DFT results

Formula & System & Method & Remark & log10 of the desorption rate constant in s⁻¹ at 200 °C & log10 of the desorption rate constant in s⁻¹ at 300 °C & log10 of the desorption rate constant in s⁻¹ at 400 °C \\
\hline
Al(N(CH3)2)2(iPr-amd) adsorbed on Al/Cu-terminated η2-CuAl(001) (axes b < c < a) & iPr-amd: N,N'-diisopropylacetamidinate & detailed balance with unit sticking on r²SCAN+rVV10//rev-vdW-DF2 & the same calculation in rev-vdW-DF2 missed its lab check on binding energies & -7.1 & -2.0 & 1.5 \\
Al(CH3CH(CH2)CH3)3 adsorbed on Al-terminated NiAl(100) & - & detailed balance with unit sticking on rev-vdW-DF2 & this method missed its lab check on binding energies; some starts fell apart, so it may be short-lived & 0.2 & 3.5 & 5.8 \\